Simulation summary

We ran LDA on intermetallic SrAu2Ga (R-3m, No. 166) and found that its ΔH_f is -0.58 eV per atom.
When Be4MgSe4Te (Imm2) is calculated with HISS, the volume is 19.7 Å3/atom.
We ran PET-OMat-S (machine-learned potential) on SnGeSi4 (P3m1, No. 156) (at 1 GPa) and found that its volume is 22.9 Å3/atom.
When ordered Mg0.25Zn0.75Se0.5S0.25Te0.25 (Cm, No. 8) is calculated with HSE06, the volume is 24.5 Å3/atom.
We ran PBEsol on Mg2Au4Se3S5 (P1) and found that its Hill shear modulus is 26.28 GPa, its E_VRH is 69.51 GPa, its highest Γ-point phonon frequency of the simulation cell is 359.0 cm^-1, its excess enthalpy over a mechanical mixture of I41/a MgAu2Se4 and I41/a MgAu2S4 is 4.277 meV atom⁻¹, its isotropic Poisson ratio (VRH) is 0.323 and its polycrystalline longitudinal sound velocity is 3.693 km s⁻¹.
When intermetallic LiBaBi (P-6m2, No. 187) is calculated with PBEsol (remark: without LO-TO splitting), the highest-frequency Γ mode without LO–TO splitting is 337 cm^-1.
When ordered In2Si0.5Ge0.5STe2 (Amm2, No. 38) (at 1.5 GPa) is calculated with HSE06, the electronic density of states near the Fermi level (within about 0.4 eV) is 0.338 states/eV per atom.
When CuAl3As2Se2 (P-4m2) is calculated with PBEsol, the θ_D from elastic constants is 332.5 K.
When ordered SnSe0.75S1.25 (Cm, No. 8) is calculated with vdW-DF2 (remark: doubtful: it includes the strain energy of another functional's geometry), the ΔH_f is -0.40 eV per atom.
We ran HSE06+D3(BJ) on tin zinc selenide (SnZnSe2) (R3m, No. 160) and found that its ΔH_f is -0.47 eV per atom.
We ran PBEsol on intermetallic Nb4Mo (I4/m, No. 87) (+0.5% biaxial strain in the (001) plane) and found that its electronic density of states near the Fermi level (within about 0.2 eV) is 1.102 states/eV per atom, its strain energy is 0.561 meV atom⁻¹ and its average in-plane stress (tensile positive) is 1.272 GPa.
We ran DD-PBE0 on SrCaZn2Cl8 (I-4) (+1.8% shear strain between [001] and [110]) and found that its calculated bandgap energy is 7.36 eV.
We ran HSE06 on inverse perovskite InLa3O (at 0.5 GPa) and found that its calculated bandgap energy is 0.00 eV. Experiment gives InLa3O (perovskite, Pm-3m) at ambient pressure a band gap of 0 eV (a metal, no gap).
We ran r2SCAN on Li2GeSe3 (Imm2) (-1% biaxial strain in the (001) plane) and found that its strain energy is 0.741 meV atom⁻¹ and its average in-plane stress (tensile positive) is -0.508 GPa.
We ran SevenNet-l3i5 (machine-learned potential) on Mg2Si2PSb2As (C2) and found that its polycrystalline shear wave velocity is 2.238 km s⁻¹ and its θ_D from elastic constants is 251.6 K.
We ran LDA on iridium tin telluride (IrSnTe4) (C2/m, No. 12) (+3% uniaxial strain along [001]) and found that its electronic density of states near the Fermi level (within about 0.2 eV) is 0.429 states/eV per atom, its strain energy is 6.464 meV atom⁻¹ and its uniaxial stress (+ tensile, − compressive) is 2.482 GPa.